First-principles data

Crystal & System & Functional & Remark & Intensity-weighted mean harmonic frequency [cm⁻¹] \\
\hline
hydroxylated (101) face of α-cristobalite SiO$_2$ with 4.9 OH nm⁻² present as single silanols & band of the symmetric C-H stretch of CH3 bonded to Si (3 modes per cell) at the reacting site before the step O-SiMe3* + MoO2Cl2 → O-MoO2Cl* + SiMe3Cl (earlier: SiMe3(NMe2) binds at O-H and loses NMe2 as HNMe2), cell area 1.6 nm² & rev-vdW-DF2 & such values missed their lab check in r2SCAN+rVV10 & 2931 \\